With r²SCAN+rVV10, we obtain for the reaction O-H* + MoO2Cl2 → O-MoO2Cl* + HCl at a full inhibitor layer of pyridine (bound by pyridine → pyridine*; 2.1 per nm²), less one molecule per cell, on amorphous SiO2 with 4.1 OH per nm² (1.45 nm² cell) (remark: one patch of a glass that a learned potential made; the slab has a lower form) a Bader charge of the reacting O atom at the transition state of -1.42 e, a Bader charge of the reacting H atom at the transition state of 0.51 e, a Bader charge of the reacting Mo atom at the transition state of 2.59 e and a Bader charge of the reacting Cl atom at the transition state of -0.56 e.